Calculated properties

1. L21 NbRu$_2$Al: HSEsol density of states within about 0.4 eV of the Fermi energy 0.025 states/eV per atom